First-principles data

formula & space group & system & method & remark & γ$_{surf}$ [J/m²] \\
\hline
ScAg2InO4 & P-3m1 & (10-10) surface, 11.2 Å film & TM & doubtful: it includes the strain energy of another functional's geometry & 0.92 \\
(110) NiScMg surface & P4/mmm, no. 123 & 6.7 Å thick film & LDA & doubtful: it includes the strain energy of another functional's geometry & 1.32 \\